DFT results

| Crystal | Space group | Functional | Remark | Top optical phonon [cm⁻¹] |
|---|---|---|---|---|
| rhombohedral double perovskite Ba2BiTaO6 | - | DFT-PBEsol | without LO-TO splitting | 761 |
| K2NbF4 | I4/mmm | DFT-HSE06 | doubtful: it relaxed to a cell whose proportions differ from the given one's by over 8%; without LO-TO splitting | 422 |
| SrLaAu2Ga2 | P-3m1 | DFT-r2SCAN | without LO-TO splitting | 169 |
| RbCa2TaO5 | Immm | SevenNet-l3i5 (machine-learned potential) | without LO-TO splitting | 706 |